Computed values

| Formula | Symmetry | Functional | Theoretical energy band gap [eV] |
|---|---|---|---|
| K1 Na1 Sn7 | P3m1, trigonal | r²SCAN+SOC | 0.00 |